{"formula": "orthorhombic ordered Mg0.5Zn0.5F2", "sg": "Cmmm", "case": "+0.8% uniaxial strain along [010]", "xc": "HSE06@PBE", "calculated smallest direct gap [eV]": 7.763}
{"formula": "InBSb2", "sg": "R3m", "case": "at 2 GPa", "xc": "DFT (PBEsol)", "remark": "doubtful", "density of states within about 0.2 eV of the Fermi level [states/eV per atom]": 0.430}
{"formula": "ScPS4", "sg": "I-4", "xc": "r2SCAN meta-GGA", "mean electron mass [electron masses]": 1.38}
{"formula": "MnZnO3", "sg": "R32", "case": "+3% biaxial strain in the (0001) plane", "xc": "r2SCAN meta-GGA", "largest spin moment on one atom [μB]": 2.458}